Simulation summary

Compound  Space group  System  Functional  Result
monoclinic Ni3Ca2O8  #12  -  r2SCAN, Reuss's bound at 300 K  r2SCAN-calculated K_Reuss at room temperature 140.4 GPa
tetragonal Cu2SrO2  #141  temperature: 600, carriers: electrons, doping: 19  r2SCAN+U  effective polar-optical-phonon (POP) energy 32 meV; longitudinal modulus used as AMSET input 124 GPa
cubic ordered In0.75Al0.25Bi  #215  -  HSE06  enthalpy of formation -0.06 eV per atom
orthorhombic AlMgON  #29  -  Boltzmann equation in r2SCAN  relative coherence contribution to the lattice thermal conductivity at room temperature (BTE, r2SCAN) 0.56 %; κph anisotropy ratio (max/min, 300 K, r2SCAN-BTE) 1.33; smallest principal value of the lattice thermal conductivity tensor at room temperature from the Boltzmann transport equation with r²SCAN 57.68 W/m·K; r2SCAN Boltzmann-equation mean phonon linewidth relative to frequency at room temperature 0.34 %; lattice thermal conductivity (κxx + κyy + κzz)/3 at room temperature in r2SCAN 68.8 W/m·K